Zn2SnGeAs4 (I-4) | r²SCAN | modulus of rigidity (G) 39 GPa | modulus of elasticity 98 GPa
InAs2Se6 (C2/c) | r²SCAN | modulus of rigidity (G) 5 GPa | modulus of elasticity 14 GPa